Computed values

CaIn3Bi2 in C2/c, no. 15 by r²SCAN -> ΔH_f -0.28 eV per atom
P2S7 in P-1, no. 2, neutral point defect V_S (site 1 of 7), 36-atom host supercell, P-rich regime by LDA (remark: doubtful: it includes the strain energy of another functional's geometry) -> formation enthalpy 1.36 eV
SrLaRu2Ge2 in P4mm by PBEsol -> mean density of states in a window of roughly ±0.4 eV centred on E_F 0.657 states/eV per atom
Ga6NP2As3 in Pm, no. 6, point defect In_Ga (site 6 of 6), 1 out of 12 by HSE06 -> calculated electronic gap between occupied and empty levels 0.075 eV